At the MACE-MPA-0 (machine-learned potential) level, Hf<sub>5</sub>ZrSe<sub>3</sub> (R3, no. 146) (on the lattice of Hf5ZrS3) shows a single-crystal elastic constant C44 of 107.9 GPa, a Voigt-Reuss-Hill Poisson ratio ν<sub>VRH</sub> of 0.348, an aggregate compressional wave velocity V<sub>P</sub> of 5.290 km/s, a transverse wave speed c<sub>T</sub> in a polycrystalline solid of 2.551 km/s and an elastic Debye temperature θ<sub>D</sub> of 318.5 K. According to PET-OMat-S (machine-learned potential), Ti2MnRh2CuGa2 (P-4m2) has a bulk modulus K of 171 GPa. According to HSE06+D3, Ga<sub>5</sub>H<sub>9</sub> (I4mm, no. 107) has a volumetric mass density of 2.444 g/cm3, an average nearest-neighbour interatomic distance of 1.596 Å, a shortest bond length from Ga to its first coordination sphere of 1.521 Å and a maximum first-shell Ga–neighbour separation r<sub>max</sub> of 1.530 Å. According to DFT-LDA, Mn<sub>2</sub>Ga<sub>2</sub>Si (P-3m1, no. 164) (no spin) has a N(E) within ~0.4 eV of E<sub>F</sub> of 1.267 states/eV per atom. At the r2SCAN meta-GGA level, Co2Pd5Cu (I4/mmm) shows a net magnetic moment μ of 0.69 μB per atom. According to PBEsol+D3, Ca4AuO5 (I4/m) has a N(E) within ~0.2 eV of E<sub>F</sub> of 0.462 states/eV per atom. According to r²SCAN+D3(BJ), ZrSeS (P-3m1, no. 164) has a cell volume per atom of 24.1 Å³ per atom. According to PET-OMAD-S (machine-learned potential), InAl<sub>3</sub>As<sub>3</sub>P (Amm2, no. 38) (+3% shear strain between [100] and [001]) has an E(ε) − E(0) of 2.850 meV atom⁻¹ and a τ<sub>shear</sub> of 1.287 GPa.